Computed values

Task: estimate the r2SCAN result for Li2TiO2 in P3m1, #156.
Answer: ρ_calc 2.80 g cm⁻³, E_compound − E_competing phases 91 meV/atom, cohesive energy of the solid 4.96 eV atom⁻¹ and N(EF) 0.36 per eV per atom

Q: What does r²SCAN+rVV10 give for Sb2OS2 in Pnma, #62?
A: The ρ_calc is 4.80 g cm⁻³, the E_compound − E_competing phases is 18 meV/atom and the cohesive energy of the solid is 3.60 eV atom⁻¹.
Experimentally, Sb2OS2 (kermesite, P-1) has a density of 4.68 g/cm³ (specific gravity).

Q: What does r2SCAN give for In6HfS8 in Fm-3m, #225?
A: The ρ_calc is 5.37 g cm⁻³, the E_compound − E_competing phases is 146 meV/atom, the cohesive energy of the solid is 3.73 eV atom⁻¹ and the N(EF) is 0.46 per eV per atom.

Q: What does r2SCAN give for Co3RuB5 in Cmcm?
A: The ρ_calc is 7.71 g cm⁻³, the E_compound − E_competing phases is 157 meV/atom, the cohesive energy of the solid is 5.85 eV atom⁻¹ and the N(EF) is 0.41 per eV per atom.

Task: estimate the r²SCAN+rVV10 result for ZnSnSe3 in I-42d.
Answer: ρ_calc 5.27 g cm⁻³ and cohesive energy of the solid 3.21 eV atom⁻¹

Q: What does r2SCAN give for Sn2GeO6 in P42/mnm, #136?
A: The ρ_calc is 6.74 g cm⁻³, the E_compound − E_competing phases is 28 meV/atom and the cohesive energy of the solid is 4.87 eV atom⁻¹.

Q: What does r2SCAN give for SrNi4P12 in Im-3?
A: The ρ_calc is 4.64 g cm⁻³, the E_compound − E_competing phases is 86 meV/atom, the cohesive energy of the solid is 4.00 eV atom⁻¹ and the N(EF) is 0.36 per eV per atom.

Q: What does rev-vdW-DF2 give for Tl2O in P-3m1, #164?
A: The ρ_calc is 9.92 g cm⁻³ and the E_compound − E_competing phases is -85 meV/atom.
Experiment gives Tl2O (rhombohedral, R-3m) a density of 10.36 g/cm³.